decomposition of the BN adsorbate to B and N adatoms on rhodium (211); harmonic transition-state theory on r2SCAN+rVV10//rev-vdW-DF2 (remark: the same calculation in rev-vdW-DF2 missed its lab check on barriers; the slab's lower magnetic state isn't used); base-10 logarithm of the forward reaction rate constant in s⁻¹ at 200 °C: -0.1; base-10 logarithm of the forward reaction rate constant in s⁻¹ at 300 °C: 2.2; base-10 logarithm of the forward reaction rate constant in s⁻¹ at 400 °C: 3.8; log10 of the reverse reaction rate per site in s⁻¹ at unit coverages and 300 °C: 1.1
cyclo[C(CH$_{3}$)(O)CHCHCHCHCH]* → CH$_{3}$C(O)CHCHCHCHCH* on Mo(110); harmonic transition-state theory on optB88-vdW//rev-vdW-DF2 (remark: the same calculation in rev-vdW-DF2 missed its lab check on barriers); base-10 logarithm of the forward reaction rate constant in s⁻¹ at 200 °C: 8.1; base-10 logarithm of the forward reaction rate constant in s⁻¹ at 300 °C: 9.0; base-10 logarithm of the forward reaction rate constant in s⁻¹ at 400 °C: 9.6; base-10 logarithm of the reverse reaction rate constant in s⁻¹ at 300 °C: 4.4
reaction CHC* + O* → C2* + OH* on the Ru(10$\bar{1}$1) surface; harmonic transition-state theory on rev-vdW-DF2 (remark: this method missed its lab check on barriers); log₁₀(k$_{1}$/s⁻¹), forward step, per site with θ = 1 for each adsorbed reactant, T = 200 °C: -2.8; log₁₀(k$_{1}$/s⁻¹), forward step, per site with θ = 1 for each adsorbed reactant, T = 300 °C: -0.1; log₁₀(k$_{1}$/s⁻¹), forward step, per site with θ = 1 for each adsorbed reactant, T = 400 °C: 1.9; log10 of the reverse reaction rate per site in s⁻¹ at unit coverages and 300 °C: 8.4
elementary step CH$_{3}$CH* → CH$_{3}$C* + H* on the Si-terminated (011) surface of MnP-type RhSi (axes b < a < c); harmonic transition-state theory on optB88-vdW//rev-vdW-DF2 (remark: the same calculation in rev-vdW-DF2 missed its lab check on barriers); base-10 logarithm of the forward reaction rate constant in s⁻¹ at 200 °C: 0.3; base-10 logarithm of the forward reaction rate constant in s⁻¹ at 300 °C: 2.6; base-10 logarithm of the forward reaction rate constant in s⁻¹ at 400 °C: 4.2; log10 of the reverse reaction rate per site in s⁻¹ at unit coverages and 300 °C: 8.6
reaction CoCp(CO)* → Co(Cp)* + CO* on Co(0001); harmonic transition-state theory on rev-vdW-DF2 (remark: this method missed its lab check on barriers; the saddle has no imaginary mode on a rigid slab; the barrier may be far too high, as the path may not begin at the reactant's lowest pose; an earlier saddle may be higher); base-10 logarithm of the forward reaction rate constant in s⁻¹ at 200 °C: 5.7; base-10 logarithm of the forward reaction rate constant in s⁻¹ at 300 °C: 7.0; base-10 logarithm of the forward reaction rate constant in s⁻¹ at 400 °C: 7.9; log10 of the reverse reaction rate per site in s⁻¹ at unit coverages and 300 °C: 7.4
Al(CH$_{3}$)F* dissociation to Al(CH$_{3}$)* + F* on the RhAl(110) surface exposing both Al and Rh; harmonic transition-state theory on rev-vdW-DF2 (remark: this method missed its lab check on barriers); base-10 logarithm of the forward reaction rate constant in s⁻¹ at 200 °C: 5.1; base-10 logarithm of the forward reaction rate constant in s⁻¹ at 300 °C: 6.6; base-10 logarithm of the forward reaction rate constant in s⁻¹ at 400 °C: 7.6; log10 of the reverse reaction rate per site in s⁻¹ at unit coverages and 300 °C: 11.5
dissociation of adsorbed SiH$_{3}$ to adsorbed SiH$_{2}$ and H on Sc/Si-terminated ScSi(010) (unit cell with c < a < b); harmonic transition-state theory on optB88-vdW//rev-vdW-DF2 (remark: the same calculation in rev-vdW-DF2 missed its lab check on barriers); base-10 logarithm of the forward reaction rate constant in s⁻¹ at 200 °C: 9.8; base-10 logarithm of the forward reaction rate constant in s⁻¹ at 300 °C: 10.2; base-10 logarithm of the forward reaction rate constant in s⁻¹ at 400 °C: 10.5
chlorination of AlH$_{3}$* to AlH$_{3}$Cl* by adsorbed scandocene chloride leaving Cp2Sc* on the Al/Sc-terminated (111) face of Al$_{3}$Sc; harmonic transition-state theory on rev-vdW-DF2 (remark: this method missed its lab check on barriers; a lower path, on which other bonds change too, may exist; only an estimate, as no saddle converged); log₁₀(k$_{1}$/s⁻¹), forward step, per site with θ = 1 for each adsorbed reactant, T = 200 °C: 5.2; log₁₀(k$_{1}$/s⁻¹), forward step, per site with θ = 1 for each adsorbed reactant, T = 300 °C: 6.4; log₁₀(k$_{1}$/s⁻¹), forward step, per site with θ = 1 for each adsorbed reactant, T = 400 °C: 7.3; log10 of the reverse reaction rate per site in s⁻¹ at unit coverages and 300 °C: 9.9
dissociation of adsorbed Cp into adsorbed cyclo[CCHCHCHCH] and an adsorbed H atom on the Si-terminated NbSi$_{2}$(10$\bar{1}$2) surface; harmonic transition-state theory on rev-vdW-DF2 (remark: this method missed its lab check on barriers); base-10 logarithm of the forward reaction rate constant in s⁻¹ at 200 °C: 4.5; base-10 logarithm of the forward reaction rate constant in s⁻¹ at 300 °C: 6.1; base-10 logarithm of the forward reaction rate constant in s⁻¹ at 400 °C: 7.2
dissociation of adsorbed SiBrI$_{2}$ into SiBrI* and I* on Si-terminated C54 TiSi$_{2}$(111); harmonic transition-state theory on rev-vdW-DF2 (remark: this method missed its lab check on barriers); base-10 logarithm of the forward reaction rate constant in s⁻¹ at 200 °C: 11.5; base-10 logarithm of the forward reaction rate constant in s⁻¹ at 300 °C: 11.6; base-10 logarithm of the forward reaction rate constant in s⁻¹ at 400 °C: 11.7; log10 of the reverse reaction rate per site in s⁻¹ at unit coverages and 300 °C: 9.8
CCHCHCCHC* → CHCCHCHC* + C* on Ir(111); harmonic transition-state theory on optB88-vdW//rev-vdW-DF2 (remark: the same calculation in rev-vdW-DF2 missed its lab check on barriers); base-10 logarithm of the forward reaction rate constant in s⁻¹ at 200 °C: -0.1; base-10 logarithm of the forward reaction rate constant in s⁻¹ at 300 °C: 2.2; base-10 logarithm of the forward reaction rate constant in s⁻¹ at 400 °C: 3.9; log10 of the reverse reaction rate per site in s⁻¹ at unit coverages and 300 °C: 3.5
SiH$_{2}$OH* → SiH$_{2}$* + OH* on Si-terminated tetragonal MoSi$_{2}$(112); harmonic transition-state theory on r2SCAN+rVV10//rev-vdW-DF2 (remark: the same calculation in rev-vdW-DF2 missed its lab check on barriers); base-10 logarithm of the forward reaction rate constant in s⁻¹ at 200 °C: 11.5; base-10 logarithm of the forward reaction rate constant in s⁻¹ at 300 °C: 11.7; base-10 logarithm of the forward reaction rate constant in s⁻¹ at 400 °C: 11.9; log10 of the reverse reaction rate per site in s⁻¹ at unit coverages and 300 °C: 7.5
the reaction Mo(NH2)Cp2* → Mo(NH2)(Cp)* + (Cp)* on Mo/N-terminated β-Mo2N(001); harmonic transition-state theory on RPBE//rev-vdW-DF2; base-10 logarithm of the forward reaction rate constant in s⁻¹ at 200 °C: 5.4; base-10 logarithm of the forward reaction rate constant in s⁻¹ at 300 °C: 6.7; base-10 logarithm of the forward reaction rate constant in s⁻¹ at 400 °C: 7.6; log10 of the reverse reaction rate per site in s⁻¹ at unit coverages and 300 °C: -0.4
CH$_{3}$CH(CH$_{2}$)CH$_{3}$ ligand transfer from adsorbed Ti(CH$_{3}$CH(CH$_{2}$)CH$_{3}$)Br$_{3}$ to the Al-terminated γ-TiAl(110) surface to leave adsorbed TiBr$_{3}$; harmonic transition-state theory on rev-vdW-DF2 (remark: this method missed its lab check on barriers); base-10 logarithm of the forward reaction rate constant in s⁻¹ at 200 °C: 8.6; base-10 logarithm of the forward reaction rate constant in s⁻¹ at 300 °C: 9.3; base-10 logarithm of the forward reaction rate constant in s⁻¹ at 400 °C: 9.8; log10 of the reverse reaction rate per site in s⁻¹ at unit coverages and 300 °C: 9.7
ZnCl_ads + H_ads → Zn_ads + HCl_ads on the (111) surface of copper; harmonic transition-state theory on r2SCAN+rVV10//rev-vdW-DF2 (remark: the same calculation in rev-vdW-DF2 missed its lab check on barriers); log₁₀(k$_{1}$/s⁻¹), forward step, per site with θ = 1 for each adsorbed reactant, T = 200 °C: -3.7; log₁₀(k$_{1}$/s⁻¹), forward step, per site with θ = 1 for each adsorbed reactant, T = 300 °C: -0.6; log₁₀(k$_{1}$/s⁻¹), forward step, per site with θ = 1 for each adsorbed reactant, T = 400 °C: 1.5; log10 of the reverse reaction rate per site in s⁻¹ at unit coverages and 300 °C: 11.9
H-elimination step cyclo[C(CCH$_{3}$)CHCHCHCH]* → cyclo[C(CCH$_{3}$)CCHCHCH]* + H* on a NiAl(110) slab with Al/Ni termination; harmonic transition-state theory on RPBE//rev-vdW-DF2; base-10 logarithm of the forward reaction rate constant in s⁻¹ at 200 °C: 7.9; base-10 logarithm of the forward reaction rate constant in s⁻¹ at 300 °C: 8.8; base-10 logarithm of the forward reaction rate constant in s⁻¹ at 400 °C: 9.5; log10 of the reverse reaction rate per site in s⁻¹ at unit coverages and 300 °C: 9.3
reaction cyclo[C(CH2CH3)(SiH)CHCHCHCH]* → cyclo[C(CH2CH3)(Si)CHCHCHCH]* + H* on Ni/Si-terminated NiSi(010) (axes b < a < c); harmonic transition-state theory on RPBE//rev-vdW-DF2; base-10 logarithm of the forward reaction rate constant in s⁻¹ at 200 °C: 9.0; base-10 logarithm of the forward reaction rate constant in s⁻¹ at 300 °C: 9.7; base-10 logarithm of the forward reaction rate constant in s⁻¹ at 400 °C: 10.3; log10 of the reverse reaction rate per site in s⁻¹ at unit coverages and 300 °C: 9.5
Al(CH$_{3}$)F* dissociation to Al(CH$_{3}$)* + F* on the CoAl(110) surface exposing both Al and Co; harmonic transition-state theory on rev-vdW-DF2 (remark: this method missed its lab check on barriers); base-10 logarithm of the forward reaction rate constant in s⁻¹ at 200 °C: 6.5; base-10 logarithm of the forward reaction rate constant in s⁻¹ at 300 °C: 7.7; base-10 logarithm of the forward reaction rate constant in s⁻¹ at 400 °C: 8.4; log10 of the reverse reaction rate per site in s⁻¹ at unit coverages and 300 °C: 12.1
Ti(NH$_{2}$)I$_{3}$* dissociation to Ti(NH)I$_{3}$* + H* on the TiN(100) surface exposing both N and Ti; harmonic transition-state theory on optB88-vdW//rev-vdW-DF2 (remark: the same calculation in rev-vdW-DF2 missed its lab check on barriers); base-10 logarithm of the forward reaction rate constant in s⁻¹ at 200 °C: 0.2; base-10 logarithm of the forward reaction rate constant in s⁻¹ at 300 °C: 2.4; base-10 logarithm of the forward reaction rate constant in s⁻¹ at 400 °C: 4.0; log10 of the reverse reaction rate per site in s⁻¹ at unit coverages and 300 °C: 6.2
cleavage of hydrogen from surface-bound SiHCl, with SiCl and H both staying adsorbed, on Mo$_{5}$Si$_{3}$(110) terminated by silicon; harmonic transition-state theory on optB88-vdW//rev-vdW-DF2 (remark: the same calculation in rev-vdW-DF2 missed its lab check on barriers); base-10 logarithm of the forward reaction rate constant in s⁻¹ at 200 °C: 6.1; base-10 logarithm of the forward reaction rate constant in s⁻¹ at 300 °C: 7.2; base-10 logarithm of the forward reaction rate constant in s⁻¹ at 400 °C: 8.0; log10 of the reverse reaction rate per site in s⁻¹ at unit coverages and 300 °C: 5.7
the reaction Ta(NH2)I3* → Ta(NH)I3* + H* on N-terminated ε-TaN(10-11); harmonic transition-state theory on optB88-vdW//rev-vdW-DF2 (remark: the same calculation in rev-vdW-DF2 missed its lab check on barriers; the barrier may be far too high, as the path may not begin at the reactant's lowest pose; no saddle was found on the path; a reactant or product has no intact minimum; further bonds break past the saddle); base-10 logarithm of the forward reaction rate constant in s⁻¹ at 200 °C: 6.1; base-10 logarithm of the forward reaction rate constant in s⁻¹ at 300 °C: 7.4; base-10 logarithm of the forward reaction rate constant in s⁻¹ at 400 °C: 8.3